| Compound | System | Functional | Remark | Result |
|---|---|---|---|---|
| hydroxylated α-cristobalite SiO$_2$(101) (single silanols, 4.9 OH/nm²) | reaction Zr-O-H* + Sn(NMe2)4 → Zr-O-Sn(NMe2)3* + HNMe2 (next cycle's ligand exchange; following O-H* + ZrCl4 → O-ZrCl3* + HCl and then O-ZrCl3* + H2O → O-ZrCl2(OH)* + HCl and then O-ZrCl2(OH)* + H2O → O-ZrCl(OH)2* + HCl and then O-ZrCl(OH)2* + H2O → O-Zr(OH)3* + HCl; the grafted Zr is bonded to one O and one OH of the surface), cell area 1.63 nm² | HSE06-D3(BJ)//r2SCAN+rVV10 | r2SCAN+rVV10 missed its lab check on barriers; a barrierless path may exist | activation energy from the adsorbed state 0.08 eV; transition-state energy relative to the separated reactants -1.45 eV; E$_a$,rev (from adsorbed products) 0.70 eV; overall energy barrier including desorption (largest rise from any state to a subsequent one) 1.09 eV |
| otherwise H-covered Ge(001)-2×1 under −1.5% in-plane strain | reaction Cl* + H* → HCl(g) (recombinative desorption) at neighbouring atoms of two dimers in one row (Ge-Cl and Ge-H), 2.48 nm² supercell | HSE06-D3(BJ)//r2SCAN+rVV10 with a ωB97M-V cluster correction | r2SCAN+rVV10 missed its lab check on barriers; no saddle was found | activation energy E$_a$ 2.45 eV; overall energy barrier including desorption (largest rise from any state to a later one) 2.45 eV |
| dimerized Si$_{0.5}$Ge$_{0.5}$(100)-(2×1) with all dimer atoms singly capped by chlorine | etch step (*Si)GeCl3 → *SiCl + GeCl2(g) (GeCl2 leaving; once the site has reacted with 2 HCl), Ge center with initial d(Ge–Cl) = 2.15, 2.15, 2.15 Å and d(Ge–Si) = 2.43 Å, breaking both the 2.15 and 2.43 Å bonds, cell area 1.22 nm² | rev-vdW-DF2//r2SCAN+rVV10 | r2SCAN+rVV10 missed its lab check on barriers; includes the strain of a crowded layer; one random arrangement of the alloy | reaction barrier 0.63 eV |
| β-phase Si$_3$N$_4$(0001) at coverages of 6.0 NH$_2$ nm⁻² and 6.0 NH nm⁻² | reaction Al-N-H* + BCl3 → Al-N-BCl2* + HCl (next cycle's ligand exchange; following N-H* + AlMe3 → N-AlMe2* + CH4 and then N-AlMe2* + NH3 → N-AlMe(NH2)* + CH4 and then N-AlMe(NH2)* + NH3 → N-Al(NH2)2* + CH4; the grafted Al is bonded to one N and two NH2 of the surface), cell area 1.50 nm² | rev-vdW-DF2//r2SCAN+rVV10 | r2SCAN+rVV10 missed its lab check on barriers | activation energy from the adsorbed state 0.73 eV; transition-state energy relative to the separated reactants -1.28 eV; E$_a$,rev (from adsorbed products) 0.04 eV; overall energy barrier including desorption (largest rise from any state to a subsequent one) 1.21 eV |
| hydroxylated (0001) surface of α-Al$_2$O$_3$ with a bridging OH density of 15.3 nm⁻² | reaction O-SiMe3* + [AlMe2(OiPr)]2 → O-Al2Me3(OiPr)2* + SiMe4 (inhibitor's displacement; following O-H* + SiMe3(NMe2) → O-SiMe3* + HNMe2; the grafted Si is bonded to one O of the surface), 1.37 nm² supercell | HSE06-D3(BJ)//r2SCAN+rVV10 | not checked against measurements | activation energy from the adsorbed state 3.95 eV; transition-state energy relative to the separated reactants 2.80 eV; activation energy of the reverse reaction starting from the adsorbed products 4.42 eV; overall energy barrier including desorption (largest rise from any state to a later one) 3.95 eV |
| H:Si(100)-2×1 with both atoms of every dimer singly terminated | reaction Si-H* + GaMe3 → Si-Me* + GaHMe2 (ligand's swap with surface hydrogen), cell area 1.18 nm² | HSE06-D3(BJ)//r2SCAN+rVV10 with a ωB97M-V cluster correction | not checked against measurements | activation energy from the adsorbed state 1.23 eV; transition-state energy relative to the separated reactants 0.75 eV; E$_a$,rev (from adsorbed products) 1.35 eV; overall energy barrier including desorption (largest rise from any state to a subsequent one) 1.23 eV |
| bare diamond(100) surface in its (2×1) symmetric-dimer reconstruction | etch step CF4(g) → CF3 (on 1 C) + F (on 1 C) (CF4 breaking its C-F bond), cell area 1.01 nm² | RPBE//r2SCAN+rVV10 | not checked against measurements; its electronic state is in doubt; r2SCAN+rVV10's magnetism here may be an artefact | activation energy from the adsorbed state 1.97 eV; transition-state energy relative to the separated reactants 2.12 eV; reverse activation barrier 3.08 eV; overall forward barrier (maximum energy rise between any two states in reaction order) 2.12 eV |
| (11-20) surface of α-AlF$_3$ | ligand transfer F* + SiHCl(CH3)2 → Cl* + SiHF(CH3)2, which hands Cl to a top Al atom (originally bonded to 5 F), 1.39 nm² supercell | r2SCAN+rVV10 | this method missed its lab check on barriers; a lower path may exist | activation energy from the adsorbed state 0.78 eV; transition-state energy relative to the separated reactants -0.27 eV; E$_a$,rev (from the adsorbed products) 0.46 eV |